cubic gallium monoarsenide, substitutional fluorine impurity at the arsenic site, q = +2, F relaxed off-site, no electron–phonon scattering by r2SCAN + T-matrix and Boltzmann transport (remark: this method missed its lab check on dopants that give free carriers; the defect's scattering is probably a little low) => number density of defects degrading the 300 K lattice thermal conductivity by 10% 4.4e+18 per cm³, number density of defects degrading the 300 K lattice thermal conductivity by 50% 6e+19 per cm³
the reaction N2* → 2 N* on Ru(0001) precovered with 5.9 NH per nm², 1.02 nm² cell by harmonic transition-state theory on optB88-vdW//rev-vdW-DF2 (remark: the same calculation in rev-vdW-DF2 missed its lab check on clean surfaces' barriers; the barrier may be too high, as the path starts above the reactants' lowest state) => log10 k_f(200 °C) in s⁻¹ -9.2, log10 k_f(300 °C) in s⁻¹ -5.5, log10 k_f(400 °C) in s⁻¹ -2.9, log10 of the site-normalized backward rate constant in s⁻¹ at unit coverages, 300 °C -9.2, log10 of the unblocked reaction probability per gas-surface encounter at 300 °C (no blocking by the layer) -14.2
a-InGaO (In:Ga = 1:5), O atom (bonded to 1 In and 2 Ga at 1.88 to 2.13 Å) (the lower in coupling of 2 such), quenched structure 2, no defects by r2SCAN (remark: such values missed their lab check; a learned potential made the glass) => NQCC C_Q for ¹⁷O 5.27 MHz, asymmetry parameter of the nuclear quadrupole interaction 0.38
ZrO2, polar orthorhombic Pca21 structure, O sublattice 6.25% vacant with no charge compensation, σ = 0, Zr32O60 simulation cell, monodomain, direction 1 = longest axis, direction 3 = +P defined from the fluorite structure by HSE06 (remark: not checked against measurements) => piezoelectric tensor component e33 -2.04 C m⁻², piezoelectric tensor component e31 -1.57 C m⁻², piezoelectric tensor component e32 -1.64 C m⁻², piezoelectric tensor component e15 -0.24 C m⁻², piezoelectric tensor component e24 0.62 C m⁻²
free-standing pristine monolayer h-BN by r2SCAN+rVV10 => vacuum-referenced HOMO energy -6.04 eV, absolute LUMO level on the vacuum scale -0.83 eV
cyclo[CH(SiI3)CHCHCHCH] on Ru/Si-terminated CsCl-type RuSi(110) by rev-vdW-DF2 => d(C_ads–Ru_surf), shortest 2.30 Å, d_I–Si of the adsorbed species 2.46 Å, d_Si–C of the adsorbed species 1.91 Å, largest C-C bond length inside the adsorbate 1.51 Å
amorphous In-Zn oxide (In:Zn = 1:2), O atom (bonded to 1 In and 3 Zn; 3.14 Å from the defect) at an O vacancy holding one H (charge +1; as H on metal; the missing O was bonded to 2 In and 2 Zn; nearest metals Zn at 2.0 Å, Zn at 2.1 Å, In at 2.1 Å, In at 2.4 Å and Zn at 3.4 Å) by LAK on r2SCAN geometries (remark: such values missed their lab check; a learned potential made the glass; the sign means little, as η is near 1) => NQCC C_Q for ¹⁷O -1.35 MHz
3R-MoS2 (R3m), Sn on S's site, on the 3a site with 3 Mo neighbours at a mean 2.40 Å, with the pure elements as reservoirs by HSE06 (remark: not checked against measurements) => energy of defect formation with the Fermi level at the gap centre 3.01 eV, most stable charge state with the Fermi level at midgap -1 e, formation energy at the VBM for charge state 0 3.18 eV, formation energy at the VBM for charge state -1 3.68 eV, formation energy at the VBM for charge state -2 4.53 eV